DFT results

* the gas-phase ion-pair formation e⁻ + CoCl2(py) → CoCl(py)⁺ + Cl⁻ + e⁻, py: pyridine: PBE0-D3(BJ)//ωB97X-D3(BJ) (remark: not checked against measurements) Eth (thermochemical, 0 K) 7.05 eV
* gaseous MoBr⁺, quintet, cation of: molybdenum monobromide: ωB97X-D3(BJ) Hirshfeld charge of the molybdenum atom 1.04 e, Hirshfeld charge of the bromine atom -0.04 e, Hirshfeld spin population on the Mo atom 3.79, Hirshfeld spin population on the Br atom 0.21
* one H sitting in an O vacancy of amorphous Sn-Zn oxide having Sn:Zn = 1:2, defect charge +1, H bridging two Sn at 1.82 and 2.18 Å, H to nearest O 2.67 Å: r2SCAN (remark: a learned potential made the glass; this method's wavenumbers just missed their lab check) frequency of the highest harmonic H mode 1468 cm⁻¹, net Bader charge of H -0.44 e
* parallel bilayer of boron phosphide on MoS2 in AbA Bc stacking, stacking written from the bottom layer up, anion sites capitalized, lattice mismatch fully accommodated by strain: rev-vdW-DF2 (remark: not checked against measurements) dipole potential step (upper vacuum relative to lower vacuum) 250.0 mV, interlayer shear frequency ωS in the rigid-layer model 30.0 cm⁻¹, rigid-layer breathing mode frequency 60.4 cm⁻¹
* reaction Mo((CH3)3CN)2(N(CH3)2)2* → Mo((CH3)3CN)2(N(CH3)2)* + N(CH3)2* on Mo(110) precovered with 1.1 (CH3)3CN per nm², simulation cell of 1.75 nm² in the surface plane: harmonic transition-state theory on optB88-vdW//rev-vdW-DF2 (remark: the same calculation in rev-vdW-DF2 missed its lab check on clean surfaces' barriers; the barrier may be far too high, as the top wasn't joined to the reactant; no saddle, as the path falls straight to the products; may be too fast, as any rise to the separated fragments isn't counted) base-10 logarithm of the reaction probability per incident gas molecule at 300 °C, if not blocked by the layer 0.0
* low-density amorphous InGaZnO4 (4.75 g/cm³), Zn atom (bonded to 4 O at 1.98 to 2.10 Å), quenched sample no. 7, free of defects: HSE06 on r2SCAN geometries (remark: such values missed their lab check; a learned potential made the glass) ⁶⁷Zn NQCC (C_Q) 13.8 MHz
* single P atom adsorbed on a suspended h-BN monolayer: rev-vdW-DF2 (remark: such values missed their lab check) (+1/0) donor level above the valence band 0.22 eV, CTL (+1/0) w.r.t. vacuum -5.75 eV, (0/-1) acceptor level above the valence band 2.98 eV, CTL (0/-1) w.r.t. vacuum -2.99 eV
* (0001) surface of β-Si3N4 covered with NH2 (6.0 nm⁻²) and NH (6.0 nm⁻²), reaction N-SiH3* + N → N-SiH2* + NH (hydrogen abstraction by a radical; following N-H* + SiH3(NiPr2) → N-SiH3* + HNiPr2; the grafted Si is bonded to one NH of the surface), periodic cell with a 1.50 nm² cross section: HSE06-D3(BJ)//r2SCAN+rVV10 (remark: not checked against measurements; no other adsorption site was searched) initial-state adsorption energy ΔE_ads (negative if energetically favourable) -0.09 eV
* Si-N bond breaking in silicon nitride (modeled by the cluster Si(NHSiH3)2F-NHSiH3) by an aqueous etchant of HF plus HCl, associative reaction path, 1 M etchant as a preformed complex, 3 added explicit waters: ωB97M-V/SMD//B3LYP-D4 (remark: this method missed its lab check) Gibbs free energy of the third intermediate (adduct) relative to the separated reactants at 25 °C -55.2 kJ/mol, G(INT4, adduct) − G(separated reactants) at 25 °C -37.4 kJ/mol, relative Gibbs free energy of TS5 (2 H transfers, 25 °C, separated reactants = 0) -18.7 kJ/mol, Gibbs free energy of the fifth intermediate (adduct) relative to the separated reactants at 25 °C -81.4 kJ/mol, TS6 Gibbs energy vs. free reactants (Si-N bond rupture, 25 °C) -35.0 kJ/mol, Gibbs energy ΔG of the post-reactive complex relative to the reactants at infinite separation (25 °C) -80.0 kJ/mol
* gas-phase reaction Sr(dmp)2 → Sr(dmp) + dmp, dmp: 3-dimethylaminopropyl: a collision-limit estimate on r2SCAN-D4//PBE0-D3(BJ) (remark: not checked against measurements) log10 of the upper limit to the high-pressure-limit rate constant (s⁻¹) at 200 °C -3.8, log10 of the upper limit to the high-pressure-limit rate constant (s⁻¹) at 300 °C 0.5, log10 of the upper limit to the high-pressure-limit rate constant (s⁻¹) at 400 °C 3.5
* aqueous [Ni(C2H3O3)(H2O)4]⁺, octahedral, triplet, ligand bound by 1 alcohol OH and 1 carboxyl O, protonated at coordinated alcohol O; ligand, in any protonation state: glycolate: B3LYP-D4/C-PCM with 12 explicit outer waters average bond distance between Ni and the carboxyl O of the ligand 2.048 Å, mean bond length from Ni to the ligand's alcohol OH 2.078 Å, average nickel–water bond length 2.103 Å, no. of H-bonds donated to outer H₂O 8, number of hydrogen bonds accepted from outer-sphere water molecules 5
* hydroxylated (-111) face of monoclinic-phase HfO2 bearing 2.3 terminal and 2.3 bridging OH groups per square nanometer, surface O atom (bonded to 2 Hf, and to Zr of the adsorbate; accepting an H bond from O; 0.7 Å below the adsorbate-free surface's top heavy atom) beside reacted ZrCl4 (split into Cl3Zr (on Hf and O) and Cl (on Hf)), at a coverage of 0.76/nm²: HSE06 ΔSCF on r2SCAN+rVV10 geometries (remark: its lab check passed, but had no case like this; other products may be lower) O 1s core ionization energy (relative to the vacuum level of the surface with no adsorbate, calibrated using one experimental peak) 535.53 eV, O 1s binding energy shift relative to the substrate peak 0.34 eV
* reaction 7 AlH3(N(CH3)3)(g) + TiI4(g) → Al3Ti(s) + 4 AlH2I(g) + 7 N(CH3)3(g) + 13/2 H2(g): ωB97M-V with measured sublimation enthalpies and rev-vdW-DF2's formation energy of the solid (remark: this method missed its lab check) ΔH_298K for the reaction 1.97 eV
* gas-phase ion-pair dissociation e⁻ + AlH2(SH) → AlH(SH)⁺ + H⁻ + e⁻: PBE0-D3(BJ)//ωB97X-D3(BJ) (remark: not checked against measurements) Eth (thermochemical, 0 K) 10.00 eV
* the reaction CH3C(CH2)CH3* → CH3CCH3* + CH2* on Si-terminated tetragonal WSi2(112): harmonic transition-state theory on r2SCAN+rVV10//rev-vdW-DF2 (remark: the same calculation in rev-vdW-DF2 missed its lab check on barriers; the surface itself rearranges) log10 of the site-normalized backward rate constant in s⁻¹ at unit coverages, 300 °C 1.1
* orthorhombic palladium monosilicide in Pnma, Pd lattice sites left vacant at random, Pd-site fraction 12%, overall site fraction 6.2/100, no phonons, direction-averaged: r2SCAN + Kubo-Greenwood on PBEsol geometries (remark: not checked against measurements; a cell changed shape, which a film might not allow) residual resistivity ρ0 85.4 uOhm cm, specific residual resistivity of the defects ρ0/c 14 μΩ cm per % of sites